DFT results

Calculations on La on Hf's site next to Ti on Hf's site in HfZrO4 (Pc) (an ordered alloy, in its lowest form at each charge) with DD-r2SCAN (remark: the pair may not be bound; not checked against measurements) yield a relaxation volume in charge state -2 with the Fermi level at the valence band maximum of 14.6 Å3 and a relaxation volume of the defect with charge -2, electron chemical potential at the CBM of 10.3 Å3.